| compound | symmetry | theory | remark | relative energy taking the C2/m atomic ordering with 42% unlike-species pairs as zero [meV/atom] |
|---|---|---|---|---|
| Pb3SnS4 | Cmmm, No. 65 | SCAN | doubtful: it includes the strain energy of another functional's geometry | 0.450 |